Computed values

amorphous Si₃N₄, surface groups: 4.3 NH₂/nm² + 4.3 NH/nm², reaction Mo(CO)6 → MoC6O6(NH2)* (in which the surface's Si-N bond parts, with what it took from the surface in brackets) at a full inhibitor layer of 1,2,4-triazole (bound by triazole + NH2* → C2H2N3* + NH3; 3.4 per nm²), less one molecule per cell,, 1.16 nm² supercell / r2SCAN+rVV10 (remark: one patch of a glass that a learned potential made; the slab has a lower form) / Bader charge on the reacting Si atom in the transition state: 3.17 e / Bader charge on the reacting N atom in the transition state: -1.67 e / Bader charge on the reacting C atom in the transition state: 0.90 e / Bader charge on the reacting O atom in the transition state: -1.30 e
amorphous SiO2 with 4.1 OH per nm², reaction O-[C3H9Si]* + Hf(OiPr)4 → O-Hf(OiPr)3* + [C3H9Si]OiPr (Hf(OiPr)4 = tetraisopropoxohafnium) at a full inhibitor layer of (dimethylamino)trimethylsilane (bound by SiMe3(NMe2) + H* → SiC3H9* + C2H7N; 2.8 per nm²), 1.45 nm² cell / r2SCAN+rVV10 (remark: an unconfirmed saddle; one patch of a glass that a learned potential made; the slab has a lower form) / Bader charge on the reacting Si atom in the transition state: 2.99 e / Bader charge on the reacting Hf atom in the transition state: 2.65 e